Task: estimate the PBEsol result for Pt<sub>6</sub>GeSi<sub>2</sub> (space group P31m, no. 157) (+1.5% biaxial strain parallel to (0001)) (remark: doubtful: the cell's symmetry or starting geometry may have kept it from a lower structure).
Answer: volume per atom 14.7 A^3/atom

Q: What does PET-OMat-S+D3(BJ) (machine-learned potential) give for monoclinic AlNbO<sub>4</sub> (+1% [100] uniaxial strain, lateral dimensions fixed)?
A: The strain energy per atom is 1.065 meV atom⁻¹ and the uniaxial normal stress (compression negative) is 2.803 GPa.

Q: What does PBEsol give for MgSc<sub>2</sub>NbO<sub>6</sub> (space group R32, no. 155)?
A: The calculated band gap E<sub>g</sub> is 0.00 eV.

Task: estimate the PBEsol result for MgZn<sub>3</sub>O<sub>4</sub> (space group P-4m2, no. 115) (under uniaxial strain of +1.5% in the [110] direction).
Answer: a 3.247 Å, unit-cell parameter c 8.966 Å, mass density 4.998 g cm⁻³, mean NN distance 1.971 Å, shortest O nearest-neighbour distance 1.969 Å and longest center-to-vertex distance in the O coordination polyhedron 1.976 Å